compound & system & method & remark & result \\
\hline
CH$_3$ on NH-terminated TiN(111), with 1 ML NH in the next-layer N sites & not dissociated, surface concentration 1.08E14 cm-2 & vdW-DF2 & not checked against measurements; an idealized termination; at best metastable, as a reacted form is lower in r2SCAN+rVV10; a bond of the surface opens & electronic adsorption energy ΔE$_{ads}$, exothermic negative -0.99 eV \\
Mo(110) with adsorbed MoOI & - & RPBE//rev-vdW-DF2 & the same calculation in rev-vdW-DF2 missed its lab check & adsorbate binding energy (negative = attractive) -4.91 eV; ΔE$_{form}$ (ref. Mo(s), HI(g), H$_2$O(g), H$_2$(g)) -2.21 eV \\
GaI$_3$ on clean Cu(111) & not dissociated, surface concentration 1.14E14 cm-2 & rev-vdW-DF2 & the same calculation in r2SCAN+rVV10 missed its lab check; partly dissociated, with a bond stretched by over 18%; counts from the monomer, though the vapour can be largely dimers; at best metastable, as a reacted form is lower in r2SCAN+rVV10 & electronic adsorption energy ΔE$_{ads}$, exothermic negative -2.73 eV \\
Cu(acac)2 adsorbed on Al-terminated θ-CuAl2(001) precovered with 1.6 CH3CH(CH2)CH3 per nm² & 1.83 nm² cell, acac: acetylacetonate & r2SCAN+rVV10//rev-vdW-DF2 & the same calculation in rev-vdW-DF2 missed its lab check on clean surfaces; a bond is so stretched that an adsorbate may be little more than its pieces; the layer rearranges into a lower form than its reference; a pose with a barely broken bond is lower; an adsorbed state may be short-lived; it may split as it lands & adsorbate binding energy (negative = attractive) -4.63 eV \\